Simulation summary

PBE0@PBE run on SnBiSbS4, nanosheet, 2L, parallel orientation, S eclipsing S (remark: doubtful) finished: VBM depth below vacuum = 6.23 eV